Calculations on Li2SrGeS4 [I-42m] (temperature: 300) with PET-MAD, anharmonic (SCPH), on a structure that the potential relaxed and DFT didn't yield a lowest static frequency in the superlattice at 300 K by SCPH in a learned potential of 52 cm⁻¹, a static frequency of the softest mode that doubles the cell at 300 K by SCPH in a learned potential of 66 cm⁻¹, a static frequency of the lowest optical mode at Γ, if it's polar, at 300 K by SCPH in a learned potential of 104 cm⁻¹, an anharmonicity σ, with zero-point motion, at 300 K by SCPH in a learned potential of 0.23, a vibrational free energy at 300 K by SCPH in a learned potential of 0.6 meV per atom and a temperature from which it is stable by SCPH in a learned potential of 0.0 K.